{"compound": "Pd₄BiSb₁₂", "space_group": "Im3̄, cubic", "method": "r2SCAN+rVV10", "elastic constant (C11) [GPa]": 136, "elastic constant (C12) [GPa]": 56.7, "elastic constant (C44) [GPa]": 21.3}
{"compound": "Ta₇In", "space_group": "Cmmm, orthorhombic", "method": "r2SCAN meta-GGA", "resistivity times mean free path along worst axis [×10⁻¹⁶ Ω m²]": 17.3}